Calculated properties

[r²SCAN on r²SCAN+rVV10 geometries] pristine α-Al2O3(0001), O atom (bonded to N, and to Al of the surface) of intact adsorbed N2O, adsorbed at a surface density of 0.73 × 10¹⁴ per cm²: ground-state q_Bader(O) = -0.48 e
[r²SCAN on r²SCAN+rVV10 geometries] (101) surface of α-cristobalite SiO2 with a single-silanol density of 4.9 nm⁻², O atom (in a molecule with no bond to the surface; bonded to C; accepting 2 H bonds from O) of intact adsorbed 2,2,6,6-tetramethyl-3,5-heptanedione (enol), adsorbed at a surface density of 0.61 × 10¹⁴ per cm²: ground-state q_Bader(O) = -1.20 e, Bader charge on O in the core-hole state, including the charge of the hole = -0.72 e, Bader electrons gained by the adsorbate upon core-hole creation (overestimates the charge transfer) = 0.07